Computed values

At the LAK on r²SCAN geometries level, an O atom (bonded to 2 In and 1 Ga at 1.80 to 2.15 Å) in low-density amorphous structure of InGaZnO₄ at 5.53 grams per cubic centimetre (undefected host, quenched structure no. 2) (remark: such values missed their lab check; a learned potential made the glass) shows a quadrupole coupling C_Q of ¹⁷O of 5.52 MHz.
According to LAK on r²SCAN geometries, an O atom (bonded to 1 In, 1 Ga and 2 Zn; to 1 Ga and 2 Zn without the defect; 3.34 Å from the defect) at interstitial H (charge -1; as a hydroxyl; nearest metals Zn at 2.2 Å, In at 2.5 Å, In at 2.6 Å, Ga at 2.7 Å and Zn at 2.7 Å) in amorphous indium gallium zinc oxide with an atomic ratio of In:Ga:Zn = 2:2:1 (remark: such values missed their lab check; a learned potential made the glass; metals trap two of the electrons, and in HSE06 such forms are almost never as stable as charge +1; includes a lasting rearrangement of the glass) has a quadrupole coupling C_Q of ¹⁷O of 3.33 MHz.
According to LAK on r²SCAN geometries, an O atom (bonded to 2 In and 1 Zn; 3.89 Å from the defect) at interstitial H (charge -1; as a hydroxyl; nearest metals In at 2.4 Å, Zn at 2.6 Å, In at 2.8 Å, In at 2.8 Å and In at 3.1 Å) in amorphous indium gallium zinc oxide with an atomic ratio of In:Ga:Zn = 4:1:1 (remark: such values missed their lab check; a learned potential made the glass; metals trap two of the electrons, and in HSE06 such forms are almost never as stable as charge +1; includes a lasting rearrangement of the glass) has a quadrupole coupling C_Q of ¹⁷O of 4.11 MHz.
According to DFT (r2SCAN), an O atom (bonded to 3 Ga at 1.80 to 1.91 Å) in amorphous indium gallium zinc oxide with an atomic ratio of In:Ga:Zn = 1:2:1 (undefected host, quenched structure no. 1) (remark: such values missed their lab check; a learned potential made the glass) has a quadrupole coupling C_Q of ¹⁷O of 5.29 MHz and a field-gradient asymmetry η of 0.33.
At the HSE06 on r²SCAN geometries level, an O atom (bonded to 1 In and 3 Zn; 2.71 Å from the defect) at an O vacancy holding two H (charge 0; as two H on metals; the missing O was bonded to 2 In and 2 Zn; nearest metals Zn at 1.9 Å, Zn at 2.3 Å, In at 2.4 Å, In at 2.6 Å and Zn at 2.7 Å) in amorphous In-Zn oxide (In:Zn = 1:3) (remark: such values missed their lab check; a learned potential made the glass; includes a lasting rearrangement of the glass) shows a quadrupole coupling C_Q of ¹⁷O of 2.05 MHz.
According to LAK on r²SCAN geometries, an O atom (bonded to 3 In; 3.45 Å from the defect) at an O vacancy (charge 0; the missing O was bonded to 2 In, 1 Ga and 1 Zn; nearest metals In at 1.7 Å, Zn at 1.9 Å, In at 2.5 Å, Ga at 2.6 Å and Zn at 3.5 Å) in amorphous In-Ga-Zn oxide (In:Ga:Zn = 4:2:3) (remark: such values missed their lab check; a learned potential made the glass; it may ionize in a larger cell) has a quadrupole coupling C_Q of ¹⁷O of 4.66 MHz.
At the HSE06 on r²SCAN geometries level, an O atom (bonded to 3 In and 1 Ga at 1.90 to 2.36 Å) in amorphous In-Ga oxide (In:Ga = 1:1) (defect-free, quenched sample 1) (remark: such values missed their lab check; a learned potential made the glass) shows a quadrupole coupling C_Q of ¹⁷O of -3.29 MHz.
At the r²SCAN with semicore states level, an O atom (bonded to 1 Ga and 3 Zn at 1.86 to 2.06 Å) in amorphous In-Ga-Zn oxide (In:Ga:Zn = 1:1:4) (defect-free, quenched sample 4) (remark: such values missed their lab check; a learned potential made the glass) shows a quadrupole coupling C_Q of ¹⁷O of -2.51 MHz.
At the LAK on r²SCAN geometries level, an O atom (bonded to 1 Ga and 3 Zn; 3.08 Å from the defect) at interstitial H (charge -1; as H on metal; nearest metals Zn at 1.7 Å, Ga at 1.8 Å, In at 2.6 Å, Ga at 3.2 Å and Zn at 3.2 Å) in amorphous indium gallium zinc oxide with an atomic ratio of In:Ga:Zn = 3:1:2 (remark: such values missed their lab check; a learned potential made the glass; usually not the lowest form at this charge) shows a quadrupole coupling C_Q of ¹⁷O of -2.51 MHz.
At the LAK on r²SCAN geometries level, an O atom (bonded to 2 In and 1 Zn; 3.96 Å from the defect) at interstitial H (charge -1; as H on metal; nearest metals In at 2.0 Å, In at 2.0 Å, Zn at 2.4 Å, Zn at 2.8 Å and In at 3.6 Å) in amorphous In-Ga-Zn oxide (In:Ga:Zn = 5:1:3) (remark: such values missed their lab check; a learned potential made the glass; usually not the lowest form at this charge) shows a quadrupole coupling C_Q of ¹⁷O of 4.06 MHz.
According to DFT (r2SCAN), an O atom (bonded to 1 In and 3 Zn at 1.95 to 2.20 Å) in amorphous indium gallium zinc oxide with an atomic ratio of In:Ga:Zn = 2:1:2 (undefected host, quenched structure no. 3) (remark: such values missed their lab check; a learned potential made the glass; the sign means little, as η is near 1) has a quadrupole coupling C_Q of ¹⁷O of 1.87 MHz and a field-gradient asymmetry η of 0.94.
At the DFT (r2SCAN) level, an O atom (bonded to 2 In and 1 Zn; 3.55 Å from the defect) at interstitial H (charge -1; as H on metal; nearest metals In at 1.9 Å, In at 2.1 Å, In at 2.9 Å, In at 3.2 Å and In at 3.7 Å) in amorphous indium gallium zinc oxide with an atomic ratio of In:Ga:Zn = 3:1:1 (remark: such values missed their lab check; a learned potential made the glass; usually not the lowest form at this charge; includes a lasting rearrangement of the glass) shows a quadrupole coupling C_Q of ¹⁷O of 5.14 MHz and a field-gradient asymmetry η of 0.59.
At the DFT (r2SCAN) level, an O atom (bonded to 2 In and 1 Ga at 1.93 to 2.17 Å) in amorphous indium gallium zinc oxide with an atomic ratio of In:Ga:Zn = 2:1:1 (undefected host, quenched structure no. 1) (remark: such values missed their lab check; a learned potential made the glass) shows a quadrupole coupling C_Q of ¹⁷O of 2.85 MHz and a field-gradient asymmetry η of 0.57.
At the LAK on r²SCAN geometries level, an O atom (bonded to 1 In and 2 Ga; 3.28 Å from the defect) at interstitial H (charge -1; as H on metal; nearest metals Ga at 1.6 Å, Zn at 2.1 Å, Zn at 3.0 Å, In at 3.2 Å and Zn at 3.3 Å) in amorphous indium gallium zinc oxide with an atomic ratio of In:Ga:Zn = 1:1:2 (remark: such values missed their lab check; a learned potential made the glass; usually not the lowest form at this charge; includes a lasting rearrangement of the glass) shows a quadrupole coupling C_Q of ¹⁷O of 4.83 MHz.
At the HSE06 on r²SCAN geometries level, an O atom (bonded to 3 Ga; 3.85 Å from the defect) at interstitial H (charge -1; as a hydroxyl; nearest metals Ga at 2.6 Å, Ga at 2.6 Å, Ga at 2.8 Å, Ga at 2.8 Å and Ga at 2.9 Å) in amorphous-phase Ga₂O₃ (remark: such values missed their lab check; a learned potential made the glass; metals trap two of the electrons, and in HSE06 such forms are almost never as stable as charge +1) shows a quadrupole coupling C_Q of ¹⁷O of 6.36 MHz.
According to DFT (r2SCAN), an O atom (bonded to 3 In; 3.67 Å from the defect) at interstitial H (charge +1; as a hydroxyl; nearest metals Zn at 2.2 Å, In at 2.6 Å, In at 2.7 Å, In at 2.8 Å and In at 2.9 Å) in amorphous indium gallium zinc oxide with an atomic ratio of In:Ga:Zn = 10:1:1 (remark: such values missed their lab check; a learned potential made the glass) has a quadrupole coupling C_Q of ¹⁷O of -3.20 MHz and a field-gradient asymmetry η of 0.65.
According to HSE06 on r²SCAN geometries, an O atom (bonded to 1 In and 3 Zn; 3.46 Å from the defect) at an O vacancy holding one H (charge -1; as H on metal; the missing O was bonded to 2 In and 2 Zn; nearest metals Zn at 1.9 Å, Zn at 2.0 Å, In at 2.2 Å, In at 2.4 Å and Zn at 3.3 Å) in indium zinc oxide (amorphous, 1 In per 2 Zn) (remark: such values missed their lab check; a learned potential made the glass; it may ionize in a larger cell; metals trap two of the electrons, and in HSE06 such forms are almost never as stable as charge +1; the sign means little, as η is near 1) has a quadrupole coupling C_Q of ¹⁷O of 1.69 MHz.
At the LAK on r²SCAN geometries level, an O atom (bonded to 3 In and 1 Zn; to 2 In and 1 Zn without the defect; 2.98 Å from the defect) at interstitial H (charge -1; as a hydroxyl; nearest metals In at 2.7 Å, In at 2.7 Å, In at 2.9 Å, In at 3.1 Å and Zn at 3.1 Å) in amorphous In-Zn oxide (In:Zn = 1:1) (remark: such values missed their lab check; a learned potential made the glass; it may ionize in a larger cell; metals trap two of the electrons, and in HSE06 such forms are almost never as stable as charge +1; includes a lasting rearrangement of the glass) shows a quadrupole coupling C_Q of ¹⁷O of 3.50 MHz.